Calculated properties

[HSE06 hybrid DFT] Al2TiO5 (Pbam): calculated Eg (direct) = 3.02 eV, theoretical density = 3.31 g cm⁻³, energy relative to competing phases = 90 meV atom⁻¹; vs observed: Al2TiO5 (α, orthorhombic): density 3.68 g/cm³
[r2SCAN meta-GGA] Hf2AlN MAX phase(20-21) surface (P6_3/mmc): γ_surf = 1.87 J m⁻²
[harmonic phonons in HSE06 (as a correction to r2SCAN's)] magnesium protactinium oxide (MgPa2O6) (C2/c), element: Mg: lowest ω_opt(Γ) from HSE06 (< 0 if imaginary) = 78 cm-1, highest Γ-point phonon frequency without LO-TO splitting (HSE06) = 708 cm-1, lowest phonon frequency at cell-doubling wavevectors (HSE06, negative if imaginary) = -18 cm-1, largest imaginary phonon frequency (HSE06, given as negative, 0 if none) = -18 cm-1, maximum phonon frequency (HSE06) = 727 cm-1
[r2SCAN meta-GGA] rubidium copper tantalum telluride (RbCu2TaTe4) (Pma2): E_f = -0.55 eV/atom
[HSE06 hybrid DFT] NaGeB6 (Cmcm): calculated electronic band gap = 3.06 eV
[r2SCAN+rVV10] HgO (F-43m) (remark: without spin-orbit coupling): calculated electronic band gap = 0.00 eV; vs observed: HgO (montroydite, Pnma): band gap 1.9 eV
[r2SCAN+rVV10] lead platinum oxide (PbPtO3) (R-3): shear modulus of elasticity = 26.8 GPa, E = 67.6 GPa
[r2SCAN meta-GGA] β-SrSi2 (I41/amd): shear modulus of elasticity = 43 GPa, E = 102 GPa
[r2SCAN meta-GGA] magnesium titanium nitride (MgTi2N3) (Immm): shear modulus of elasticity = 196 GPa, E = 466 GPa
[TASK] molybdenum sulfide (MoS3) (Ama2): calculated electronic band gap = 1.15 eV
[HSEsol, of the electrons alone, at long wavelengths] MgZnP4 (P41): birefringence magnitude = 0.140, refractive index = 2.760
[r2SCAN meta-GGA] Na5C4S2 (Immm): E_f = -0.66 eV/atom
[r2SCAN meta-GGA] SiC (Pbca): electronic dielectric permittivity εel (r2SCAN meta-GGA) = 6.55; vs observed: SiC (α): electronic permittivity 6.7 (from n squared)
[perturbation theory (r2SCAN)] In4Te2S (Pnnm), temperature: 600, bands: hse06, carriers: holes, doping: 19: electronic dielectric constant supplied to AMSET = 15.0
[r2SCAN meta-GGA] Li-Cd-In compound LiCdIn2 (P4/mmm), (221) face: γ_surf = 0.52 J m⁻²
[HSE06 hybrid DFT] Zn4B6O12Se (I-43m): net spin moment = 0.00 μB per atom